Relaxed structures from a DFT study of Sn on Y's site in Y2O3 (Ia-3)

They can include metastable forms and reference structures, such as a clean host or a free molecule. Learned potentials proposed many of the starting structures, and made any amorphous part.

A periodic cell (O96SnY63, charge -3), relaxed in HSE06:
160
Lattice="0 -10.6089 -10.6089 -10.6089 10.6089 0 10.6089 0 -10.6089" pbc="T T T"
O 6.795 -6.688 -20.17
O 9.506 -9.13 -19.804
O 1.383 -1.051 -19.68
Y 7.608 -5.306 -18.569
Y -2.316 -0.006 -18.562
Y 5.302 -2.645 -18.203
Y -0.006 2.649 -18.238
O 9.225 -6.357 -17.409
O 3.921 -4.253 -17.403
O 1.38 1.051 -17.402
O 6.343 -6.795 -17.296
O 1.035 -3.807 -17.28
O -1.027 -1.484 -17.288
O 6.798 -3.923 -16.959
O 3.802 -1.371 -16.934
O -1.481 1.378 -16.944
Y 7.956 -7.62 -15.914
Y 0.008 -5.331 -15.884
Y 5.304 -5.299 -15.916
Y 2.646 -3 -15.915
Y -2.636 -2.311 -15.919
Y 0.002 0.002 -15.919
Y 2.646 2.299 -15.915
O 3.81 -6.633 -14.879
O -1.473 -3.914 -14.866
O 9.11 -3.928 -14.882
O 1.497 -1.379 -14.869
O -3.78 1.373 -14.85
O 4.021 -9.408 -14.506
O 4.263 -3.798 -14.538
O -4.158 -1.515 -14.524
O 6.319 -1.494 -14.54
O 1.046 1.487 -14.529
O -1.043 3.806 -14.533
O 6.69 -6.336 -14.445
O 1.389 -4.25 -14.421
O -1.344 -1.035 -14.42
O 3.92 1.032 -14.419
Y 5.327 -7.933 -13.604
Y 0.001 -2.655 -13.612
Y -2.31 -5.306 -13.251
Y 3.007 -5.301 -13.256
Y -2.981 -0.002 -13.262
Y 2.301 -0.002 -13.262
Y 7.583 -0.001 -13.259
Y -2.297 5.307 -13.273
Y -5.378 -2.602 -12.972
Y 0.052 -8.017 -12.892
Y 5.3 -2.654 -12.914
Y 0.003 2.655 -12.913
O 1.395 -6.296 -12.103
O -3.932 -4.264 -12.087
O 6.667 -4.271 -12.115
O 3.919 -1.042 -12.111
O -1.364 1.048 -12.1
O 1.385 4.244 -12.097
O 4.273 -6.774 -11.989
O -1.045 -3.805 -11.99
O 1.046 -1.489 -11.997
O -4.24 1.502 -11.976
O 6.329 1.49 -11.983
O 4.264 3.799 -11.984
O -1.102 6.742 -12.013
O -6.589 -1.087 -11.886
O 3.818 -3.914 -11.65
O 6.783 -1.392 -11.654
O 1.497 1.377 -11.656
O -1.48 3.915 -11.656
O -1.494 -6.683 -11.638
O -3.783 -1.363 -11.649
O 1.197 -8.986 -11.265
Y 2.631 -7.593 -10.585
Y 0.001 -5.306 -10.608
Y 5.303 -5.304 -10.607
Y -2.667 -2.997 -10.624
Y -7.974 -2.317 -10.587
Y 2.646 -2.304 -10.609
Y -5.275 0.006 -10.564
Y 0 -0.006 -10.606
Y 5.299 -0.002 -10.61
Y -2.639 2.309 -10.609
Y 7.973 2.293 -10.608
Y 2.651 3.002 -10.606
Y 0.014 5.329 -10.635
Y -2.642 7.601 -10.622
O 1.492 -3.908 -9.574
O -1.488 -1.376 -9.587
O 3.811 1.377 -9.586
O -3.803 3.931 -9.573
O -6.769 1.401 -9.541
O 1.492 6.662 -9.527
O -1.532 9.206 -9.527
O 4.27 -1.506 -9.264
O 1.038 -6.729 -9.183
O -4.27 -3.812 -9.221
O -6.333 -1.467 -9.155
O -1.028 1.492 -9.243
O 1.036 3.813 -9.242
O -4.242 6.786 -9.24
O -1.388 -4.25 -9.115
O 1.377 -1.049 -9.133
O 6.664 1.031 -9.119
O -3.903 1.079 -9.098
O -6.665 4.284 -9.094
O 3.922 4.253 -9.115
O -1.372 6.335 -9.133
Y -0.002 -2.646 -8.276
Y 5.297 2.634 -8.298
Y -5.297 2.665 -8.3
Y -0.002 7.961 -8.308
Y -7.607 0.009 -7.962
Y -2.306 0.002 -7.96
Y 2.997 0 -7.957
Y -2.983 5.3 -7.959
Y 2.304 5.306 -7.957
Y 2.299 -5.28 -7.933
Y 0.004 2.652 -7.608
Y -5.295 7.95 -7.624
O -3.947 -1.032 -6.796
O 1.374 1.051 -6.848
O -1.367 4.274 -6.783
O -6.659 6.344 -6.79
O -3.921 9.533 -6.788
O 1.027 -3.865 -6.72
O -1.123 -1.478 -6.726
O -6.346 1.503 -6.677
O 4.251 1.463 -6.715
O -4.227 3.799 -6.693
O 3.826 -1.405 -6.454
O -1.543 1.405 -6.403
O 1.501 3.954 -6.386
O -3.792 6.667 -6.359
O -9.116 3.912 -6.334
Y 0.023 -5.283 -5.308
Y -2.644 -2.292 -5.307
Y -5.309 0.002 -5.306
Y -0.03 0.062 -5.269
Y 2.626 2.334 -5.302
Y -2.634 3.006 -5.288
Y -5.299 5.278 -5.317
Y -7.884 7.667 -5.227
Y -5.375 10.522 -5.238
O 1.115 -1.628 -4.693
O -3.823 1.382 -4.262
O -6.79 3.881 -4.267
O 0.839 1.803 -4.173
O -1.101 3.875 -3.897
O -6.267 6.653 -3.908
O -1.45 -1.024 -3.804
O -3.934 4.244 -3.806
O -9.206 6.309 -3.794
Y 0.015 -2.617 -3.032
Y -5.306 2.648 -3.002
Sn -7.829 10.196 -2.972
Y -7.591 5.293 -2.659
O -1.424 1.018 -1.504
O -9.715 8.825 -1.188
O -6.814 6.663 -1.037
Y -10.587 10.567 -0.06
Y -5.301 5.315 -0.013

A periodic cell (O96SnY63, charge -2, net moment 1 μB), relaxed in HSE06:
160
Lattice="0 -10.6089 -10.6089 -10.6089 10.6089 0 10.6089 0 -10.6089" pbc="T T T"
O 6.762 -6.672 -20.175
O 9.322 -8.93 -19.715
O 1.504 -1.288 -19.538
Y 7.606 -5.318 -18.568
Y -2.328 0.05 -18.548
Y 5.311 -2.649 -18.212
Y -0.023 2.647 -18.235
O 9.224 -6.335 -17.388
O 3.921 -4.267 -17.413
O 1.382 1.053 -17.4
O 6.342 -6.804 -17.297
O 1.043 -3.847 -17.281
O -1.026 -1.488 -17.224
O 6.791 -3.936 -16.961
O 3.83 -1.385 -16.943
O -1.471 1.388 -16.882
Y 7.96 -7.603 -15.907
Y 5.299 -5.31 -15.919
Y 2.649 -3.003 -15.927
Y -2.644 -2.292 -15.906
Y 0.007 0.004 -15.911
Y 2.652 2.31 -15.92
O 3.805 -6.688 -14.875
O -1.484 -3.915 -14.866
O 9.105 -3.928 -14.873
O 1.503 -1.384 -14.861
O -3.818 1.385 -14.867
O 3.937 -9.566 -14.455
O 4.257 -3.818 -14.545
O -4.257 -1.484 -14.524
O 6.345 -1.504 -14.536
O 1.057 1.496 -14.526
O -1.044 3.815 -14.529
O 6.673 -6.352 -14.427
O 1.385 -4.258 -14.427
O -1.375 -1.04 -14.397
O 3.921 1.044 -14.423
Y 5.291 -7.96 -13.612
Y 0.004 -2.65 -13.61
Y -2.292 -5.297 -13.253
Y 3.006 -5.298 -13.258
Y -3.001 0.003 -13.259
Y 2.303 -0.001 -13.263
Y -2.304 5.298 -13.26
Y 7.634 -0.03 -13.231
Y 0.05 -7.939 -12.937
Y 5.298 -2.651 -12.913
Y -5.297 -2.645 -12.901
Y 0 2.648 -12.916
O 1.388 -6.273 -12.081
O -3.915 -4.257 -12.093
O 6.681 -4.264 -12.113
O 3.897 -1.055 -12.105
O -6.616 -1.026 -12.096
O -1.379 1.039 -12.098
O 1.385 4.241 -12.113
O 4.274 -6.779 -11.994
O -1.04 -3.789 -11.984
O 1.039 -1.489 -11.987
O -4.253 1.502 -11.993
O 6.293 1.466 -11.991
O 4.261 3.817 -11.993
O -1.031 6.724 -12.005
O 1.679 -9.106 -11.896
O 3.815 -3.92 -11.653
O 1.486 1.374 -11.655
O -1.496 3.897 -11.664
O -1.488 -6.616 -11.635
O -3.788 -1.375 -11.648
O 6.724 -1.396 -11.639
Sn 10.318 -0.29 -10.9
Y 2.648 -7.627 -10.632
Y 0.004 -5.302 -10.602
Y -2.65 -3.001 -10.605
Y -7.939 -2.328 -10.558
Y 2.648 -2.307 -10.609
Y -5.302 0.007 -10.605
Y -0.002 -0.002 -10.611
Y 5.29 -0.001 -10.611
Y -2.654 2.303 -10.61
Y 7.945 2.35 -10.625
Y 2.65 2.997 -10.616
Y -5.298 5.31 -10.606
Y -0.002 5.29 -10.61
Y -2.623 7.634 -10.638
O 1.496 -3.917 -9.552
O -1.489 -1.379 -9.57
O -6.791 1.382 -9.555
O 3.78 1.377 -9.565
O -3.814 3.92 -9.565
O 1.494 6.611 -9.582
O -1.657 9.127 -9.333
O 1.054 -6.791 -9.227
O -4.258 -3.818 -9.224
O -6.272 -1.472 -9.221
O 4.241 -1.504 -9.223
O -1.046 1.486 -9.235
O 1.044 3.78 -9.232
O -4.264 6.789 -9.231
O -1.384 -4.253 -9.106
O 1.374 -1.046 -9.123
O 6.611 1.027 -9.115
O -3.917 1.057 -9.112
O -6.671 4.268 -9.111
O 3.914 4.256 -9.126
O -1.382 6.293 -9.143
Y -0.001 -2.654 -8.306
Y 5.291 2.644 -8.314
Y -5.311 2.652 -8.299
Y -0.016 7.945 -8.259
Y 2.31 -5.311 -7.957
Y -7.626 -0.023 -7.961
Y -2.307 0 -7.961
Y 2.997 -0.007 -7.959
Y -3 5.308 -7.968
Y 2.295 5.291 -7.965
Y -0.007 2.65 -7.611
Y -5.289 7.96 -7.612
O -3.92 -1.044 -6.794
O 1.377 1.044 -6.829
O -1.384 4.261 -6.792
O -6.677 6.35 -6.792
O -3.931 9.571 -6.768
O 1.044 -3.814 -6.688
O -1.055 -1.496 -6.711
O -6.34 1.498 -6.671
O 4.256 1.483 -6.695
O -4.259 3.817 -6.677
O -1.504 1.385 -6.368
O 1.483 3.914 -6.353
O 3.817 -1.384 -6.348
O -9.111 3.938 -6.34
O -3.806 6.69 -6.345
Y -2.651 -2.304 -5.311
Y -5.298 0.003 -5.298
Y -0.001 -0.002 -5.319
Y 5.306 -0.001 -5.308
Y 2.644 2.295 -5.318
Y -2.649 2.997 -5.29
Y -10.606 5.311 -5.298
Y -5.3 5.309 -5.3
Y -0.001 5.301 -5.303
Y -7.968 7.608 -5.301
O 1.466 -1.382 -4.316
O -3.819 1.378 -4.264
O -6.792 3.932 -4.259
O 1.027 1.494 -3.997
O -1.396 -1.03 -3.884
O -1.038 3.841 -3.931
O -6.345 6.803 -3.919
O -3.919 4.263 -3.806
O -9.231 6.345 -3.82
Y -0.029 -2.623 -2.975
Y -5.301 2.641 -3
Y 2.35 -0.016 -2.664
Y -7.612 5.319 -2.648
O -1.481 1.275 -1.657
O -9.334 8.952 -1.481
O -6.768 6.678 -1.038
Y -5.308 5.306 -0.001

A periodic cell (O96SnY63, net moment 1 μB), relaxed in HSE06:
160
Lattice="0 -10.6089 -10.6089 -10.6089 10.6089 0 10.6089 0 -10.6089" pbc="T T T"
O 6.794 -6.687 -20.176
O 9.571 -9.12 -19.843
O 1.375 -1.038 -19.729
Y 7.609 -5.306 -18.567
Y -2.299 0 -18.567
Y 5.302 -2.652 -18.218
Y 0.009 2.652 -18.217
O 9.231 -6.35 -17.405
O 3.922 -4.26 -17.404
O 1.385 1.047 -17.398
O 6.349 -6.795 -17.296
O 1.042 -3.815 -17.296
O -1.043 -1.49 -17.297
O 6.792 -3.925 -16.96
O 3.813 -1.378 -16.959
O -1.486 1.381 -16.961
Y 7.958 -7.609 -15.916
Y 5.303 -5.306 -15.915
Y 2.651 -3.001 -15.915
Y -2.651 -2.302 -15.914
Y 0.002 0 -15.914
Y 2.654 2.305 -15.91
O 3.814 -6.687 -14.868
O -1.49 -3.924 -14.869
O 9.117 -3.925 -14.871
O 1.49 -1.381 -14.868
O -3.814 1.38 -14.87
O 4.258 -3.817 -14.534
O -4.26 -1.49 -14.533
O 6.347 -1.492 -14.534
O 1.045 1.489 -14.532
O -1.044 3.813 -14.534
O 3.922 -9.567 -14.424
O 6.684 -6.351 -14.426
O 1.38 -4.261 -14.424
O -1.38 -1.044 -14.425
O 3.925 1.044 -14.422
Y 5.302 -7.958 -13.609
Y 0 -2.653 -13.61
Y -2.302 -5.305 -13.26
Y 3 -5.307 -13.26
Y -3.001 0 -13.262
Y 2.303 0 -13.26
Y 7.608 -0.01 -13.261
Y -2.305 5.301 -13.263
Y 0 -7.958 -12.908
Y -5.305 -2.651 -12.911
Y 5.301 -2.655 -12.914
Y 0.001 2.651 -12.912
O 1.381 -6.352 -12.095
O -3.924 -4.26 -12.099
O 6.684 -4.262 -12.101
O -6.688 -1.043 -12.099
O 3.923 -1.045 -12.098
O -1.381 1.043 -12.099
O 1.381 4.259 -12.099
O 4.259 -6.796 -11.987
O -1.044 -3.816 -11.989
O 1.044 -1.49 -11.989
O -4.26 1.49 -11.99
O 6.352 1.486 -11.99
O 4.261 3.814 -11.989
O -1.047 6.789 -11.994
O -1.49 -6.688 -11.652
O 3.813 -3.925 -11.653
O -3.816 -1.38 -11.653
O 6.789 -1.385 -11.656
O 1.49 1.38 -11.653
O -1.489 3.923 -11.654
O 1.488 -9.234 -11.647
Y 2.652 -7.608 -10.599
Y 0 -5.305 -10.607
Y 5.305 -5.305 -10.609
Y -2.653 -3.001 -10.609
Y -7.958 -2.299 -10.609
Y 2.651 -2.303 -10.608
Y -5.305 0.002 -10.609
Y 0 0 -10.609
Y 5.305 -0.002 -10.609
Y -2.651 2.303 -10.609
Y 7.958 2.299 -10.609
Y 2.653 3.001 -10.609
Y 0 5.305 -10.611
Y -2.652 7.608 -10.619
O 1.489 -3.923 -9.564
O -1.49 -1.381 -9.565
O -6.789 1.385 -9.562
O 3.816 1.38 -9.565
O -3.813 3.925 -9.564
O 1.49 6.688 -9.566
O -1.488 9.235 -9.572
O 1.047 -6.789 -9.224
O -4.261 -3.815 -9.229
O -6.352 -1.486 -9.228
O 4.259 -1.49 -9.228
O -1.044 1.49 -9.229
O 1.044 3.816 -9.229
O -4.259 6.796 -9.231
O -1.381 -4.26 -9.119
O 1.381 -1.044 -9.119
O -3.923 1.045 -9.12
O 6.688 1.043 -9.119
O -6.684 4.262 -9.117
O 3.924 4.26 -9.119
O -1.381 6.352 -9.123
Y -0.001 -2.652 -8.306
Y -5.301 2.654 -8.304
Y 5.305 2.651 -8.306
Y 0 7.958 -8.31
Y 2.305 -5.301 -7.955
Y -7.608 0.009 -7.957
Y -2.303 0 -7.957
Y 3.001 0 -7.956
Y -3 5.307 -7.958
Y 2.302 5.305 -7.958
Y 0 2.653 -7.608
Y -5.302 7.958 -7.608
O -3.925 -1.045 -6.796
O 1.38 1.044 -6.793
O -1.38 4.261 -6.794
O -6.684 6.351 -6.792
O -3.922 9.567 -6.794
O 1.044 -3.813 -6.684
O -1.045 -1.489 -6.686
O -6.347 1.492 -6.684
O 4.26 1.49 -6.685
O -4.258 3.817 -6.684
O 3.814 -1.38 -6.348
O -1.49 1.381 -6.35
O -9.117 3.925 -6.347
O 1.49 3.924 -6.349
O -3.814 6.687 -6.35
Y 0 -5.304 -5.304
Y -2.654 -2.305 -5.308
Y -5.304 0 -5.304
Y -0.002 0 -5.304
Y 5.305 0 -5.305
Y 2.651 2.302 -5.304
Y -2.651 3.001 -5.303
Y -5.303 5.306 -5.303
Y 0 5.304 -5.304
Y -7.958 7.609 -5.302
O 1.486 -1.381 -4.256
O -3.813 1.378 -4.259
O -6.792 3.925 -4.258
O 1.043 1.49 -3.921
O -1.042 3.815 -3.922
O -6.349 6.795 -3.922
O -1.385 -1.047 -3.82
O -3.922 4.26 -3.814
O -9.231 6.35 -3.813
Y -0.01 -2.652 -3.001
Y -5.302 2.651 -3
Y 2.299 0 -2.651
Y -7.608 5.306 -2.651
O -1.374 1.036 -1.487
O -9.573 9.122 -1.374
O -6.794 6.687 -1.042
Sn 0 0 0
Y -5.305 5.304 0

A periodic cell (O96SnY63, charge +1), relaxed in HSE06:
160
Lattice="0 -10.6089 -10.6089 -10.6089 10.6089 0 10.6089 0 -10.6089" pbc="T T T"
O 6.809 -6.696 -20.176
O 9.704 -9.22 -19.904
O 1.313 -0.905 -19.829
Y 7.61 -5.301 -18.565
Y -2.281 -0.015 -18.569
Y 5.295 -2.652 -18.221
Y 0.031 2.649 -18.219
O 9.236 -6.358 -17.415
O 3.922 -4.256 -17.4
O 1.387 1.043 -17.392
O 6.353 -6.791 -17.296
O 1.042 -3.8 -17.305
O -1.048 -1.494 -17.333
O 6.79 -3.921 -16.963
O 3.803 -1.373 -16.967
O -1.493 1.377 -17.008
Y 7.957 -7.612 -15.923
Y 5.305 -5.304 -15.913
Y 2.652 -2.999 -15.91
Y -2.655 -2.308 -15.919
Y 0.003 -0.003 -15.912
Y 2.658 2.304 -15.903
O 3.818 -6.687 -14.865
O -1.495 -3.929 -14.871
O 9.118 -3.919 -14.868
O 1.483 -1.381 -14.872
O -3.811 1.377 -14.873
O 4.255 -3.819 -14.53
O -4.262 -1.494 -14.538
O 6.35 -1.491 -14.528
O 1.039 1.485 -14.534
O -1.044 3.811 -14.538
O 3.913 -9.567 -14.409
O 6.688 -6.354 -14.428
O 1.377 -4.264 -14.42
O -1.383 -1.046 -14.439
O 3.929 1.045 -14.419
Y 5.307 -7.956 -13.608
Y -0.003 -2.655 -13.61
Y -2.308 -5.31 -13.264
Y 2.997 -5.314 -13.261
Y -3.002 -0.003 -13.264
Y 2.302 0 -13.259
Y 7.61 -0.031 -13.258
Y -2.304 5.294 -13.267
Y -0.015 -7.96 -12.89
Y -5.31 -2.655 -12.917
Y 5.294 -2.658 -12.913
Y 0.001 2.65 -12.911
O 1.377 -6.399 -12.102
O -3.929 -4.262 -12.103
O 6.69 -4.259 -12.1
O -6.724 -1.048 -12.103
O 3.925 -1.039 -12.094
O -1.382 1.043 -12.101
O 1.381 4.263 -12.092
O 4.251 -6.806 -11.981
O -1.046 -3.831 -11.992
O 1.043 -1.492 -11.991
O -4.264 1.483 -11.99
O 6.399 1.493 -11.986
O 4.264 3.811 -11.986
O -1.043 6.783 -11.996
O -1.494 -6.724 -11.656
O 3.811 -3.929 -11.654
O -3.831 -1.383 -11.655
O 6.784 -1.387 -11.652
O 1.492 1.382 -11.652
O -1.485 3.926 -11.648
O 1.389 -9.296 -11.514
Y 2.649 -7.61 -10.578
Y -0.003 -5.303 -10.605
Y 5.304 -5.304 -10.609
Y -2.655 -3.001 -10.612
Y -7.96 -2.281 -10.624
Y 2.65 -2.302 -10.608
Y -5.303 0.004 -10.612
Y 0 0 -10.609
Y 5.303 -0.004 -10.606
Y -2.65 2.302 -10.61
Y 7.96 2.281 -10.594
Y 2.655 3.001 -10.606
Y 0.003 5.303 -10.612
Y -2.65 7.61 -10.64
O -1.389 9.295 -9.704
O 1.485 -3.926 -9.57
O -1.492 -1.382 -9.566
O -6.784 1.387 -9.566
O 3.83 1.383 -9.563
O -3.811 3.929 -9.564
O 1.494 6.724 -9.562
O 1.043 -6.783 -9.222
O -4.264 -3.811 -9.232
O -6.399 -1.493 -9.232
O 4.263 -1.483 -9.228
O -1.043 1.492 -9.227
O 1.046 3.831 -9.226
O -4.251 6.806 -9.236
O -1.381 -4.263 -9.126
O 1.382 -1.043 -9.117
O -3.926 1.039 -9.124
O 6.724 1.048 -9.115
O -6.69 4.259 -9.118
O 3.929 4.262 -9.114
O -1.377 6.399 -9.116
Y -0.001 -2.65 -8.307
Y -5.294 2.658 -8.305
Y 5.31 2.655 -8.301
Y 0.014 7.96 -8.328
Y 2.304 -5.294 -7.951
Y -7.61 0.031 -7.959
Y -2.302 0.001 -7.959
Y 3.001 0.003 -7.954
Y -2.997 5.314 -7.957
Y 2.308 5.31 -7.954
Y 0.002 2.655 -7.608
Y -5.308 7.956 -7.61
O -3.929 -1.045 -6.798
O 1.383 1.046 -6.778
O -1.377 4.264 -6.797
O -6.688 6.354 -6.79
O -3.913 9.567 -6.809
O 1.044 -3.811 -6.68
O -1.039 -1.485 -6.683
O -6.35 1.491 -6.69
O 4.262 1.494 -6.68
O -4.255 3.819 -6.688
O -3.818 6.687 -6.353
O 3.811 -1.377 -6.345
O -1.483 1.381 -6.346
O -9.118 3.919 -6.35
O 1.494 3.929 -6.347
Y 0 -5.304 -5.304
Y -2.658 -2.304 -5.315
Y -5.305 0 -5.304
Y -0.004 0.003 -5.306
Y 5.304 0 -5.304
Y 2.655 2.308 -5.299
Y -2.653 2.999 -5.307
Y -5.305 5.304 -5.305
Y 0 5.304 -5.304
Y -7.957 7.612 -5.295
O -3.803 1.373 -4.251
O -6.79 3.921 -4.255
O 1.492 -1.377 -4.21
O 1.047 1.494 -3.885
O -1.042 3.8 -3.913
O -6.353 6.791 -3.922
O -1.387 -1.043 -3.825
O -3.922 4.256 -3.818
O -9.236 6.358 -3.803
Y -0.031 -2.649 -2.999
Y -5.295 2.652 -2.997
Y -7.61 5.301 -2.652
Y 2.281 0.015 -2.649
O -1.313 0.905 -1.389
O -9.704 9.22 -1.313
O -6.809 6.696 -1.042
Sn 0 0 0
Y -5.305 5.304 0

A periodic cell (O96SnY63, net moment 1 μB), relaxed in HSE06:
160
Lattice="0 -10.6089 -10.6089 -10.6089 10.6089 0 10.6089 0 -10.6089" pbc="T T T"
O 6.793 -6.689 -20.178
O 9.573 -9.125 -19.847
O 1.372 -1.036 -19.734
Y 7.607 -5.308 -18.569
Y -2.301 -0.002 -18.569
Y 5.301 -2.653 -18.22
Y 0.009 2.65 -18.219
O 9.23 -6.352 -17.407
O 3.921 -4.262 -17.406
O 1.384 1.045 -17.4
O 6.348 -6.797 -17.298
O 1.04 -3.816 -17.298
O -1.043 -1.492 -17.298
O 6.791 -3.927 -16.962
O 3.812 -1.38 -16.961
O -1.487 1.379 -16.964
Y 7.957 -7.611 -15.918
Y 5.302 -5.308 -15.917
Y 2.65 -3.003 -15.917
Y -2.652 -2.304 -15.916
Y 0.001 -0.002 -15.916
Y 2.653 2.303 -15.912
O 3.813 -6.689 -14.87
O -1.491 -3.926 -14.871
O 9.115 -3.927 -14.873
O 1.489 -1.383 -14.87
O -3.815 1.378 -14.872
O 4.257 -3.819 -14.536
O -4.261 -1.492 -14.535
O 6.345 -1.494 -14.536
O 1.044 1.488 -14.534
O -1.045 3.811 -14.536
O 3.921 -9.569 -14.425
O 6.683 -6.353 -14.428
O 1.379 -4.263 -14.425
O -1.381 -1.045 -14.427
O 3.924 1.043 -14.424
Y 5.302 -7.96 -13.611
Y -0.001 -2.654 -13.612
Y -2.303 -5.307 -13.262
Y 2.998 -5.309 -13.262
Y -3.002 -0.002 -13.264
Y 2.302 -0.002 -13.262
Y 7.607 -0.011 -13.263
Y -2.306 5.299 -13.265
Y -0.002 -7.96 -12.91
Y -5.306 -2.653 -12.913
Y 5.299 -2.656 -12.916
Y 0 2.65 -12.914
O 1.38 -6.355 -12.097
O -3.925 -4.262 -12.101
O 6.682 -4.264 -12.103
O -6.688 -1.044 -12.101
O 3.922 -1.047 -12.1
O -1.382 1.042 -12.101
O 1.38 4.258 -12.101
O 4.258 -6.798 -11.989
O -1.045 -3.818 -11.991
O 1.043 -1.492 -11.991
O -4.26 1.488 -11.992
O 6.351 1.484 -11.992
O 4.26 3.813 -11.991
O -1.048 6.787 -11.996
O -1.491 -6.689 -11.653
O 3.812 -3.927 -11.655
O -3.817 -1.382 -11.654
O 6.788 -1.387 -11.658
O 1.489 1.379 -11.654
O -1.49 3.921 -11.656
O 1.485 -9.238 -11.646
Y 2.651 -7.61 -10.601
Y -0.001 -5.307 -10.609
Y 5.303 -5.307 -10.611
Y -2.654 -3.003 -10.611
Y -7.959 -2.301 -10.612
Y 2.65 -2.305 -10.61
Y -5.306 0 -10.611
Y -0.001 -0.002 -10.611
Y 5.304 -0.004 -10.611
Y -2.652 2.302 -10.611
Y 7.957 2.297 -10.611
Y 2.652 2.999 -10.611
Y -0.001 5.303 -10.613
Y -2.653 7.606 -10.62
O 1.489 -3.925 -9.566
O -1.491 -1.382 -9.567
O -6.79 1.383 -9.564
O 3.815 1.378 -9.567
O -3.814 3.923 -9.566
O 1.489 6.687 -9.568
O -1.491 9.231 -9.571
O 1.046 -6.791 -9.226
O -4.262 -3.816 -9.231
O -6.354 -1.488 -9.23
O 4.259 -1.492 -9.23
O -1.045 1.488 -9.23
O 1.043 3.814 -9.231
O -4.26 6.793 -9.233
O -1.382 -4.261 -9.121
O 1.38 -1.045 -9.121
O -3.924 1.043 -9.121
O 6.688 1.041 -9.121
O -6.685 4.26 -9.119
O 3.923 4.258 -9.121
O -1.382 6.35 -9.125
Y -0.002 -2.653 -8.308
Y 5.304 2.65 -8.309
Y -5.302 2.653 -8.306
Y -0.002 7.957 -8.312
Y 2.304 -5.303 -7.957
Y -7.609 0.008 -7.959
Y -2.304 -0.002 -7.959
Y 3 -0.002 -7.958
Y -3.001 5.305 -7.96
Y 2.301 5.303 -7.96
Y -0.001 2.651 -7.61
Y -5.303 7.956 -7.61
O -3.926 -1.046 -6.798
O 1.379 1.042 -6.795
O -1.381 4.259 -6.796
O -6.685 6.349 -6.795
O -3.923 9.565 -6.796
O 1.043 -3.815 -6.686
O -1.046 -1.491 -6.688
O -6.348 1.49 -6.686
O 4.259 1.488 -6.687
O -4.259 3.815 -6.686
O -1.491 1.38 -6.352
O 1.489 3.922 -6.351
O -3.815 6.685 -6.351
O 3.814 -1.382 -6.35
O -9.118 3.923 -6.349
Y -0.001 -5.307 -5.307
Y -2.655 -2.307 -5.31
Y -5.306 -0.002 -5.307
Y -0.003 -0.001 -5.306
Y 5.303 -0.002 -5.306
Y 2.65 2.3 -5.306
Y -2.652 2.999 -5.304
Y -5.304 5.304 -5.305
Y -0.001 5.303 -5.307
Y -7.959 7.607 -5.304
O 1.485 -1.383 -4.259
O -3.814 1.376 -4.261
O -6.793 3.923 -4.26
O 1.042 1.488 -3.922
O -1.043 3.813 -3.924
O -6.35 6.793 -3.924
O -1.386 -1.049 -3.822
O -3.923 4.258 -3.816
O -9.232 6.348 -3.816
Y -0.01 -2.654 -3.003
Y -5.303 2.65 -3.002
Y 2.298 -0.002 -2.653
Y -7.61 5.305 -2.653
O -1.377 1.038 -1.492
O -9.571 9.117 -1.378
O -6.795 6.685 -1.044
Sn -0.002 -0.003 -0.003
Y -5.305 5.303 -0.002
